Calculated properties

tetragonal ordered AlSb0.5As0.5 (P-4m2, #115), Re on the Al site (ReAl), atomically ordered alloy; DD-RSH-CAM; d_NN(Re–As) at q = +2: 2.43 Å; off-centre displacement of the Re atom at charge +2: 0.13 Å; d_NN(Re–As) at q = +1: 2.47 Å; off-centre displacement of the Re atom at charge +1: 0.24 Å; d_NN(Re–As) at q = 0: 2.42 Å; off-centre displacement of the Re atom at charge 0: 0.07 Å
CuAu-I Ga0.5Al0.5As, Re on the Al site (ReAl), atomically ordered alloy; r²SCAN; d_NN(Re–As) at q = -1: 2.40 Å; off-centre displacement of the Re atom at charge -1: 0.09 Å